compound & case & theory & remark & thermodynamic threshold (T = 0 K) [eV] \\
\hline
the gas-phase dissociative ionization e⁻ + GaMe3(NMe3) → GaMe2(NMe3) + CH3⁺ + 2 e⁻ & - & r²SCAN-D4//ωB97X-D3(BJ) & not checked against measurements & 13.23 \\
gas-phase ion-pair formation e⁻ + ZnH(NHtBu) → ZnH⁻ + NHtBu⁺ (rearranged) + e⁻ & - & PBE0-D3(BJ)//ωB97X-D3(BJ) & not checked against measurements & 7.38 \\
the gas-phase dissociative ionization e⁻ + PtOCl2 → PtCl2⁺ + O + 2 e⁻ & - & B2GP-PLYP-D3(BJ)//ωB97X-D3(BJ) & not checked against measurements; a ground state's spin is unsure & 12.99 \\
gas-phase electron-impact dissociative ionization B(SiH$_3$)Cl$_2$ + e⁻ → SiH$_3$⁺ + BCl$_2$ + 2e⁻ & - & CCSD(T)//ωB97X-D3(BJ) & not checked against measurements & 11.76 \\
gas-phase dissociative ionization e⁻ + RhCp2 → RhCp⁺ + Cp + 2 e⁻ & - & PBE0-D3(BJ)//ωB97X-D3(BJ) & not checked against measurements & 10.26 \\
gas-phase dipolar dissociation e⁻ + Fe(CO)$_2$(NO)$_2$ → Fe(CO)(NO)$_2$⁻ + CO⁺ + e⁻ & - & ωB97M-V//ωB97X-D3(BJ) & not checked against measurements; spin-contaminated & 13.61 \\
gas-phase ion-pair formation e⁻ + SiMe(SH) → SiMe⁺ + SH⁻ + e⁻ & - & r²SCAN-D4//ωB97X-D3(BJ) & not checked against measurements & 8.72 \\
gas-phase dissociative electron attachment e⁻ + SiMe3(NHMe) → SiMe2(NHMe) + CH3⁻ & - & PBE0-D3(BJ)//ωB97X-D3(BJ) & not checked against measurements & 3.79 \\
ionizing electron–Mo(CO)4(PH3) collision producing Mo(CO)4 + PH3⁺ + 2e in the gas phase & - & B2GP-PLYP-D3(BJ)//ωB97X-D3(BJ) & not checked against measurements & 11.20 \\
gas-phase dissociative ionization e⁻ + NMe2Pr → nPr⁺ (rearranged) + NMe2 + 2 e⁻ & parent molecule: N,N-dimethylpropylamine & B2GP-PLYP-D3(BJ)//ωB97X-D3(BJ) & this method's mean absolute error is over its lab check's limit & 10.39 \\
reaction Ir(OAc)(g) + e⁻ → Ir⁺(g) + OAc⁻(g) + e⁻ & - & CCSD(T)//ωB97X-D3(BJ) & not checked against measurements; a ground state's spin is unsure & 8.61 \\
gas-phase dissociative electron attachment e⁻ + ZrCpF → ZrF⁻ + Cp & - & r²SCAN-D4//ωB97X-D3(BJ) & not checked against measurements & 3.81 \\
the gas-phase dissociative ionization e⁻ + Sn(SiMe3)Cl3 → SnCl3 + SiMe3⁺ + 2 e⁻ & - & B2GP-PLYP-D3(BJ)//ωB97X-D3(BJ) & not checked against measurements & 9.35 \\
the gas-phase dissociative electron attachment e⁻ + BH2(OSiMe3) → BH(OSiMe3) + H⁻ & - & B2GP-PLYP-D3(BJ)//ωB97X-D3(BJ) & not checked against measurements & 3.76 \\
gas-phase electron-impact dissociative ionization AlH(NH$_2$) + e⁻ → NH$_2$⁺ + AlH + 2e⁻ & - & r²SCAN-D4//ωB97X-D3(BJ) & not checked against measurements & 14.34 \\
the gas-phase dissociative electron attachment e⁻ + ZrCl(NMe2)2 → Zr(NMe2)2 + Cl⁻ & - & ωB97M-V//ωB97X-D3(BJ) & not checked against measurements; a ground state's spin is unsure; spin-contaminated & 1.87 \\